Calculated properties

Calculations on low cristobalite (silica) with r2SCAN+rVV10 yield a density of 2.47 g/cm³, an energy above competing phases of 16 meV/atom and a cohesive energy of 6.54 eV/atom. Measurements on it find a density of 2.3 g/cm³ (cristobalite, listed as specific gravity) and a cohesive energy of 1855.3 kJ/mol, or 6.4095 eV per atom (α-cristobalite, 298 K, enthalpy of atomisation from thermochemical data).
Calculations on CaFe2O4-type BaLa2O4 with r²SCAN yield a density of 6.34 g/cm³, an energy above competing phases of -13 meV/atom and a cohesive energy of 6.47 eV/atom.
Calculations on YF3 (R-3c) with r2SCAN+rVV10 yield a density of 5.10 g/cm³ and a cohesive energy of 6.07 eV/atom. Measurements on YF3 (Pnma) find a density of 5.069 g/cm³ and a cohesive energy of 6.14 eV per atom (heats of formation).
Calculations on LiAgS (Cmcm) with vdW-DF-cx yield a density of 4.43 g/cm³.